TaNb2Au6 in R-3m (at a pressure of 4 GPa) was studied in hybrid DFT (HSE06) (remark: without LO-TO splitting), where its top optical phonon equals 193 cm⁻¹. ZnN6 in P21/c (uniaxially strained by +1.5% along [010]) was studied in r2SCAN+D3(BJ) (remark: without LO-TO splitting), where its top optical phonon equals 2280 cm⁻¹.